First-principles data

Within hybrid DFT (HSE06), a F monovacancy in yttrium fluoride (YF3) (P63/m, No. 176) is found to have a (0/+) charge transition level above the VBM of 7.49 eV, a (0/+) charge transition level below the CBM of 2.94 eV, a (-/0) charge transition level above the VBM of 8.50 eV and a (-/0) charge transition level below the CBM of 1.93 eV.
A substitutional Cl impurity at the F site in cubic barium fluoride (Fm-3m, No. 225) was studied in r2SCAN with HSE06 band edges (remark: further charges may be stable), where its (-/0) charge transition level above the VBM equals 8.57 eV and its (-/0) charge transition level below the CBM equals 0.19 eV.
Within r2SCAN with HSE06 band edges, a substitutional Si impurity at the Ga site in Ga2Na8O7 (P21/c, No. 14) (4e site (0.41, 0.2, 0.23)) is found to have a (0/+) charge transition level above the VBM of 3.90 eV and a (0/+) charge transition level below the CBM of 0.08 eV.
A substitutional Cl impurity at the O site in 4BS (tetrabasic lead sulfate) (4e site (0.14, 0.67, 0.21)) was studied in r2SCAN with HSE06 band edges (remark: further charges may be stable), where its (0/+) charge transition level above the VBM equals 3.01 eV and its (0/+) charge transition level below the CBM equals 0.44 eV.
Within hybrid DFT (HSE06), a Be monovacancy in BeCdTe2 (I-42d, No. 122) is found to have a (2-/-) charge transition level above the VBM of 0.77 eV and a (2-/-) charge transition level below the CBM of 1.97 eV.
Within hybrid DFT (HSE06), a Ca monovacancy in antiperovskite BiCa3N is found to have a (-/0) charge transition level above the VBM of 0.00 eV, a (-/0) charge transition level below the CBM of 1.05 eV, a (2-/-) charge transition level above the VBM of 0.03 eV and a (2-/-) charge transition level below the CBM of 1.03 eV.
Within r2SCAN with HSE06 band edges, a substitutional Sn impurity at the Bi site in Ca2BiO6As (Cmc21, No. 36) is found to have a (0/+) charge transition level above the VBM of 2.03 eV, a (0/+) charge transition level below the CBM of 2.50 eV, a (-/0) charge transition level above the VBM of 2.39 eV and a (-/0) charge transition level below the CBM of 2.14 eV.
Zr on Dy's site in RbDyO2 (R-3m) was studied in DD-RSH-CAM (remark: further charges may be stable; 4f levels left out), where its (0/+) charge transition level above the VBM equals 6.19 eV and its (0/+) charge transition level below the CBM equals 0.51 eV.